Ca2MnN2 (C2/m)
functional: r²SCAN
cell volume per atom: 16 Å3/atom

HfRhAs (P63mc)
functional: r²SCAN
compression modulus: 160 GPa

β-SiB3(101) surface
functional: r²SCAN
surface formation energy: 2.2 J m⁻²

AgPO3 (C2/c)
functional: r²SCAN
E_f: -1.7 eV/atom

TlTa7O19 (P-6c2)
functional: r²SCAN
density ρ: 8.78 g/cm^3
decomposition energy ΔEd (compound minus competing phases): 9 meV/atom
atomisation energy per atom: 7.01 eV/atom

BaZn(PO4)F (P1)
functional: HSE
computed minimum direct band gap: 6.44 eV

CsGaH3 (P-1)
functional: r²SCAN
compression modulus: 11 GPa

Sc2CoGa (Amm2)
functional: r²SCAN
density ρ: 5.04 g/cm^3
decomposition energy ΔEd (compound minus competing phases): 137 meV/atom
atomisation energy per atom: 4.30 eV/atom
total density of states (TDOS) at EF: 0.86 per eV per atom

NiPdSi (Pnma)
functional: r²SCAN
compression modulus: 203 GPa

ErNb4Se8 (P63/mmc)
functional: r2SCAN+rVV10
compression modulus: 70 GPa

RaMg2Sb2 (P-3m1)
functional: r²SCAN
magnetic moment per atom: 0.0 Bohr magnetons per atom

NaRu5Zn2Al2As (P4/nmm)
functional: r²SCAN
cell volume per atom: 15 Å3/atom